Computed values

Zr2NbVZn (I4mm, tetragonal) by DFT (PBEsol) => calculated density 7.35 g/cm³, E_hull (compound itself excluded from the hull) 63 meV atom⁻¹, total DOS at the Fermi energy 0.95 per eV per atom
tungsten sulfoselenide (P-6m2, hexagonal) by r²SCAN+rVV10 => calculated density 8.43 g/cm³, E_hull (compound itself excluded from the hull) 13 meV atom⁻¹, energy of cohesion 5.46 eV atom⁻¹
delta-MoN (P63mc) by DFT (r2SCAN) => calculated density 9.09 g/cm³, energy of cohesion 5.72 eV atom⁻¹, total DOS at the Fermi energy 0.34 per eV per atom; vs lab value: MoN (hexagonal): density 9.18 g/cm³ (theoretical density)
CoNi4Zn2Si8 (C2/m, monoclinic) by DFT (r2SCAN) => calculated density 5.49 g/cm³, E_hull (compound itself excluded from the hull) 28 meV atom⁻¹, energy of cohesion 4.60 eV atom⁻¹, total DOS at the Fermi energy 0.30 per eV per atom